{"formula": "hexagonal Zr5Pb3Se", "sg": "P6_3/mcm, hexagonal", "case": "neutral Se monovacancy, calculated in a cell of 36 atoms", "xc": "r²SCAN", "average outward breathing displacement of the defect's nearest neighbours [Å]": -0.159, "displacement d_max of the most displaced host atom [Å]": 0.222}
{"formula": "monoclinic Ge3Si", "sg": "P2_1/m, monoclinic", "case": "neutral Ge monovacancy (site 1 of 3), biaxially strained by +2% in the (001) plane ({10-10} in parent hexagonal indices), supercell of 32 atoms", "xc": "GGA-PBEsol", "average outward breathing displacement of the defect's nearest neighbours [Å]": -0.323, "displacement d_max of the most displaced host atom [Å]": 0.680}
{"formula": "triclinic Sn2Si5CGe6", "sg": "P1, triclinic", "case": "neutral C on the Ge site (site 5 of 6), calculated in a cell of 28 atoms", "xc": "r²SCAN", "average outward breathing displacement of the defect's nearest neighbours [Å]": -0.356, "displacement d_max of the most displaced host atom [Å]": 0.499}
{"formula": "tetragonal MgGa2Al2", "sg": "I4/mmm, tetragonal", "case": "neutral Al on the Mg site, calculated in a cell of 45 atoms", "xc": "r²SCAN", "average outward breathing displacement of the defect's nearest neighbours [Å]": -0.006, "displacement d_max of the most displaced host atom [Å]": 0.015}
{"formula": "MgLaNi2Ga2", "sg": "P-3m1", "case": "neutral Mg vacancy, 24-atom cell", "xc": "r²SCAN", "average outward breathing displacement of the defect's nearest neighbours [Å]": -0.040, "displacement d_max of the most displaced host atom [Å]": 0.058}
{"formula": "cubic SrAu4Sb", "sg": "F-43m, cubic", "case": "neutral Sb monovacancy, calculated in a cell of 24 atoms", "xc": "r²SCAN", "average outward breathing displacement of the defect's nearest neighbours [Å]": -0.039, "displacement d_max of the most displaced host atom [Å]": 0.119}
{"formula": "hexagonal ZrFe6P4", "sg": "P-6m2, hexagonal", "case": "neutral P monovacancy (6-fold site), calculated in a cell of 33 atoms", "xc": "GGA-PBEsol", "average outward breathing displacement of the defect's nearest neighbours [Å]": -0.019, "displacement d_max of the most displaced host atom [Å]": 0.095}
{"formula": "tetragonal IrPdNi2Si2", "sg": "P4mm, tetragonal", "case": "neutral Ni on the Pd site, calculated in a cell of 24 atoms", "xc": "r²SCAN", "average outward breathing displacement of the defect's nearest neighbours [Å]": -0.042, "displacement d_max of the most displaced host atom [Å]": 0.088}
{"formula": "orthorhombic In5GaP2Sb4", "sg": "Pmm2, orthorhombic", "case": "neutral In monovacancy (site 5 of 5), calculated in a cell of 24 atoms", "xc": "r²SCAN", "average outward breathing displacement of the defect's nearest neighbours [Å]": -0.475, "displacement d_max of the most displaced host atom [Å]": 0.740}
{"formula": "HfZrTi4N6", "sg": "P3m1", "case": "neutral Zr vacancy, 48-atom cell", "xc": "r²SCAN", "average outward breathing displacement of the defect's nearest neighbours [Å]": 0.046, "displacement d_max of the most displaced host atom [Å]": 0.095}
{"formula": "rhombohedral K4NaAt5", "sg": "R-3m, rhombohedral", "case": "neutral At monovacancy (site 2 of 3), calculated in a cell of 30 atoms", "xc": "r²SCAN", "average outward breathing displacement of the defect's nearest neighbours [Å]": -0.041, "displacement d_max of the most displaced host atom [Å]": 0.042}
{"formula": "monoclinic Nb4Pt5Ge5", "sg": "C2, monoclinic", "case": "neutral Pt monovacancy (8-fold site), calculated in a cell of 28 atoms", "xc": "HSE", "average outward breathing displacement of the defect's nearest neighbours [Å]": -0.169, "displacement d_max of the most displaced host atom [Å]": 0.286}